LaKSeTe [R3m]
functional: PET-OMat-S (machine-learned potential)
atomic volume: 36 Å^3/atom